Calculated properties

r²SCAN gives a (10-10)-oriented hexagonal LaIrAl surface (P-62m, #189) (film thickness 18.3 Å) a mean distance to the nearest neighbour of 2.753 Å, a distance between the film's outermost nuclei of 17.38 Å and a shortest distance between two atoms of 2.545 Å.
optPBE-vdW predicts that a (110)-oriented orthorhombic Co2PtCu2 surface (Immm, #71) (film thickness 4.2 Å) (remark: doubtful: it includes the strain energy of another functional's geometry) has a surface energy of 1.61 J/m².
HSE gives monoclinic MnBeTe2 (Cm, #8) (remark: not the ground state; doubtful: the cell and its end members may not have kept one structure) an energy of mixing from BeTe and MnTe in the F-43m structure of 37.04 meV/atom.
HSE predicts that a (010)-oriented orthorhombic Na2AuCoO4 surface (Amm2, #38) (film thickness 5.4 Å) (remark: not the ground state) has an ionization energy of 5.47 eV.